Simulation summary

With derived from HSE06+D3, and from the study of doping limits (r2SCAN, against HSE06's band edges), we obtain for tetragonal Al₂SiTe (I4̄2d, #122) a separation of the n-type and p-type Fermi-level pinning energies of 0.97 eV.
Calculations on KSr4(BO3)3 (Ama2) with r2SCAN yield a bulk modulus B0 of 84 GPa.